{"formula": "Ca2LaFeO6", "sg": "R-3", "case": "(0001)-plane biaxial strain: -2.4%", "xc": "PBE", "lattice constant a [Å]": 5.729, "lattice constant c [Å]": 13.84, "density [g/cm³]": 4.699, "mean distance to the nearest neighbour [Å]": 2.007, "shortest distance from Fe to its first shell of neighbours [Å]": 1.872, "longest distance from Fe to its first shell of neighbours [Å]": 1.872}
{"formula": "ScSbSeTe2", "case": "two-dimensional structure, uniaxially strained by -0.5% along a shortest lattice vector", "xc": "HSE06", "remark": "doubtful", "electron affinity [eV]": 4.93}
{"formula": "CoPtNi4Cu2", "sg": "P3m1", "case": "under an applied pressure of 2.5 GPa", "xc": "PBEsol", "density of states within about 0.4 eV of the Fermi level [states/eV per atom]": 1.212, "spin polarisation near the Fermi level [%]": -60.53, "largest spin moment on one atom [μB]": 1.700}
{"formula": "MgCdS2", "sg": "P3m1", "xc": "PBEsol", "calculated band gap [eV]": 1.80}